Q: What does r2SCAN give for Zn4CdMg2O7 [#160] (-4.5% uniaxial strain along [0001])?
A: The average transverse strain is 1.404 %.

Q: What does HSE06 give for ZnMg7 [#187] (+1% uniaxial strain along [1-100]) (remark: doubtful)?
A: The density of states within about 0.2 eV of the Fermi energy is 0.323 states/eV per atom.